| Formula | Symmetry | Functional | Result | measured |
|---|---|---|---|---|
| Na2BaCdP2 | Pmc21, no. 26 | r2SCAN+rVV10 | cell volume per atom 25.1 Å^3/atom | - |
| yttrium trihydride (YH3) | P63, no. 173 | GW (G0W0 from r2SCAN) | calculated band gap E_g 1.31 eV | YH3 (hexagonal, P-3c1): optical gap = 2.63 eV |